- bare Ni(111) surface, ordered monolayer of the alcohol C10H5F17O (R-OH → RO* + ½ H2, R = 1H,1H,2H,2H-perfluorodecyl), 2.75 molecules per nm², 1 per cell: optB88-vdW on rev-vdW-DF2 geometries (remark: not checked against measurements; uncertain by about 0.2 μB) Δμ_spin of the ferromagnetic slab (coated − uncoated) 0.0 μB per molecule
- reaction CH₃C* → CH₂C* + H* on Al-terminated D023-ZrAl₃(110): harmonic transition-state theory on rev-vdW-DF2 (remark: this method missed its lab check on barriers) log10 of the forward rate coefficient in s⁻¹ at 200 °C 7.5, log10 of the forward rate coefficient in s⁻¹ at 300 °C 8.4, log10 of the forward rate coefficient in s⁻¹ at 400 °C 9.0, log10 k_b (s⁻¹ per site, unit coverages) at 300 °C 7.8
- amorphous In-Ga-Zn oxide (In:Ga:Zn = 2:1:3), Ga atom (bonded to 4 O; to 5 O without the defect; 3.84 Å from the defect) at an O vacancy (charge +2; the missing O was bonded to 3 In and 1 Zn; nearest metals In at 2.1 Å, In at 2.4 Å, In at 2.7 Å, Zn at 2.8 Å and Zn at 3.4 Å): r2SCAN (remark: not checked against measurements; a learned potential made the glass; includes a lasting rearrangement of the glass; without the cell's charged background, about 0.2 eV higher per unit of positive charge; with the core hole its sign may differ) Ga 1s binding energy shift in the initial-state approximation, relative to the Ga mean in the pristine film 0.09 eV, Ga 1s binding energy shift in the initial-state approximation, relative to the same atom without the defect 0.04 eV
- fluorinated monoclinic HfO₂(001) surface with 7.6 bridging F atoms per nm², C atom (in C5HF6O2; bonded to 3 F and C; C-F 1.32 to 1.39 Å, C-C 1.55 Å) of reacted hexafluoroacetylacetone (enol) (split into C5HF6O2 (on Hf) and H (on O)), coverage 0.95 per nm²: HSE06 ΔSCF on r2SCAN+rVV10 geometries (remark: its lab check passed, but had no case like this; one of several forms of this termination; the surface is metastable, as it has a lower form; other products may be lower; less sure, as electrons probably drifted into a level that the hole pulls down) C 1s BE (vs. E_vac of the adsorbate-free surface, one-point calibration to experiment) 298.78 eV
- In-Ga-O in the amorphous phase (In:Ga at. ratio 1:5), Ga atom (bonded to 4 O at 1.78 to 1.94 Å), defect-free, quenched sample 6: r2SCAN with semicore states (remark: such values missed their lab check; a learned potential made the glass; the sign means little, as η is near 1) nuclear quadrupole coupling constant C_Q of ⁷¹Ga -18.8 MHz
- gaseous MoH, name: molybdenum monohydride: binary-encounter-Bethe (BEB) theory on G0W0 levels//ωB97X-D3(BJ) (remark: not checked against measurements) peak total electron-impact ionisation cross-section 7.72 Å², peak position of the electron-impact ionization cross section 57 eV
- reaction AlI* → Al* + I* on Al/Co-terminated CoAl(110) precovered with 6.6 O per nm², 0.91 nm² cell: r2SCAN+rVV10//rev-vdW-DF2 (remark: this method puts whole depositions too far uphill; the energy of spin polarization is rev-vdW-DF2's; the slab's lower magnetic state isn't used) reaction energy with each species adsorbed separately 0.37 eV
- cubic BAs [F-43m], vanadium (V, which isn't a vacancy) on B's site, in its lowest form at each charge: DD-r2SCAN (remark: not checked against measurements) isotropic elastic dipole in charge state 0 (positive for lattice expansion) 16.2 eV
- gas-phase dissociative ionization e⁻ + SiMe2(NMe2) → SiMe2 + NMe2⁺ (rearranged) + 2 e⁻: B2GP-PLYP-D3(BJ)//ωB97X-D3(BJ) (remark: not checked against measurements) thermochemical threshold at 0 K 8.69 eV
- c-boron nitride, complex of an O atom occupying a N lattice site and a H interstitial, charge +1, spin 1/2, about C3v symmetry, nucleus: N with 4 B at 1.52 to 1.58 Å, 3.26 Å from the atom with the most spin, mean of 3 alike: HSE06 (remark: this charge is never the stable one) ¹⁴N principal hyperfine coupling constant (smallest in magnitude) 0.27 MHz, nitrogen-14 hyperfine interaction tensor eigenvalue with the middle absolute value 0.28 MHz, largest-magnitude principal value of the ¹⁴N hyperfine tensor 1.10 MHz, core spin-polarisation contribution to the ¹⁴N Fermi contact term -0.09 MHz
- polar Pca2₁ phase of Hf₀.₅Zr₀.₅O₂ with 3.12 cat.% Ga and F on 1.56% of anion sites, stress-free, one quasi-random Zr16Hf15GaO63F cell, single domain, axis 1 the long one and 3 along the polarization as counted from fluorite: r2SCAN+rVV10 (remark: not checked against measurements) elastic stiffness C11 371 GPa, elastic stiffness C22 393 GPa, elastic stiffness C33 390 GPa, elastic stiffness C23 129 GPa, elastic stiffness C13 108 GPa, elastic stiffness C12 140 GPa
- θ-TaN(0001), with a full layer of NH in the places of the next N, O atom (in ClMoO2; bonded to Mo; accepting 2 H bonds from N; one of 2 alike) of the adsorbed product of the step N-H* + MoO2Cl2 → N-MoO2Cl* + HCl, coverage 1.12 per nm²: PBEsol ΔSCF on r2SCAN+rVV10 geometries (remark: not checked against measurements; an idealized termination; the program warned about the relaxation's electronic state; the slab is probably too thin, so it may be 0.4 eV off; the product may have lower forms) O 1s binding energy shift relative to O bonded to Mo in gas-phase MoO₂Cl₂ (work function of the adsorbate-free surface added) -5.56 eV
- the gas-phase dissociation VH(vinyl)3 → VH(vinyl)2 + C2H3: B2GP-PLYP-D3(BJ)//ωB97X-D3(BJ) (remark: not checked against measurements) BDE at 0 K 2.37 eV
- InAlP₂ (P-4m2) with S replacing 3.12% of the P atoms, i.e. 6.8×10²⁰ S atoms per cm³, ordered alloy, periodic array of neutral dopants, at the undoped r2SCAN lattice, no spin-orbit coupling: r2SCAN (remark: not checked against measurements) Ω_cell × rms electron–dopant matrix element M_kk′ for k and k′ 1.11 Å⁻¹ apart at 0.14 eV from the band edge 62 eV Å³
- OH-terminated α-cristobalite SiO₂(101) with 4.9 single Si-OH groups per nm², band of the bend of SH bonded to Hf (one mode per cell) at the reacting site after the step O-HfI3* + H2S → O-HfI2(SH)* + HI (earlier: HfI4 binds at O-H and loses I as HI), 1.6 nm² cell: r2SCAN+rVV10 (remark: such values missed their lab check in r2SCAN+rVV10; the product may have lower forms) vibrational frequency in the harmonic approximation 616 cm⁻¹, harmonic band position after H → D exchange 447 cm⁻¹
- non-crystalline InGaZnO₄, reaction In-O + HF → In-F + H-O of one molecule with one In-O bond, at one 2.12 Å bond picked for a low transition state, with the attacked In bonded to 6 O, and the leaving O to 1 Zn and 2 In at angles of 116° and 138° to the bond, before the molecule comes: r2SCAN+rVV10 (remark: a learned potential made the glass) attacked-In Bader charge 1.94 e, net atomic charge of the leaving O from Bader analysis -1.27 e